TiReS3Te [P3m1] was studied in GGA-PBE (remark: doubtful: it includes the strain energy of another functional's geometry), where its formation energy per atom equals -0.59 eV per atom.
Within GGA-PBEsol, Mo$_3$O [No. 163] (under an applied pressure of 1.5 GPa) is found to have a near-Fermi-level density of states (DOS, window half-width ≈ 0.4 eV) of 0.797 states/eV per atom.
Within PBE0@PBE, cubic perovskite AlYO$_3$ [No. 221] is found to have a computed band gap E$_g$ of 5.42 eV.
Within GGA-PBEsol, W$_5$HfN$_6$ [No. 187] is found to have a bulk elastic modulus of 368 GPa.
Within r²SCAN, SnNi$_4$Hf [No. 216] ((001) biaxial strain, ε = -2%) is found to have a density ρ of 11.25 g/cm^3, a mean distance to the closest neighbouring atom of 2.508 angstrom, a shortest Hf–X distance (X in the first shell) of 2.791 angstrom, a longest center-to-vertex distance in the Hf coordination polyhedron of 2.944 angstrom and a lattice strain perpendicular to the (001) planes of 2.333 %.
Ge$_3$Si$_{11}$ [No. 44] (uniaxial strain ∥ [100]: -1.5%) was studied in r²SCAN (remark: doubtful), where its electron effective mass m* equals 0.27 m_e.
In$_8$Te$_3$Se$_3$S$_2$ [No. 156] (uniaxial strain ∥ [1-100]: -1.2%) was studied in PET-OMat-S+D3(BJ) (machine-learned potential), where its total energy per atom referenced to zero strain equals 0.661 meV per atom and its uniaxial stress (+ tensile, − compressive) equals -0.575 GPa.
Within PET-OMat-S (machine-learned potential), Nb$_2$TaHfN$_4$ [No. 156] (P3m1 ordering, 20% unlike pairs) is found to have an average volume per atom of 11.0 Å³/atom.
Within DFT-LDA, ordered Hf$_{0.5}$Zr$_{0.5}$O$_2$ [No. 115] ((001) biaxial strain, ε = +0.75%) is found to have a length of lattice vector a of 3.571 angstrom, a unit-cell edge length c of 5.080 angstrom, a density ρ of 8.554 g/cm^3, a mean distance to the closest neighbouring atom of 2.070 angstrom, a shortest Hf–X distance (X in the first shell) of 2.064 angstrom and a longest center-to-vertex distance in the Hf coordination polyhedron of 2.320 angstrom.
rhombohedral Al$_4$C$_3$ ((0001) biaxial strain, ε = -1.5%) was studied in WC, where its electron effective mass m* equals 0.34 m_e.
Within GGA-PBEsol, scheelite-type BaWO4 [I41/a] is found to have a formation energy per atom of -2.68 eV per atom. Experiment gives it a formation enthalpy of -407.7 kcal/mol (298 K).
ordered NiGe$_{0.25}$Si$_{0.75}$ [No. 6] ((001) biaxial strain, ε = +3%) was studied in r²SCAN, where its computed band gap E$_g$ equals 0.00 eV.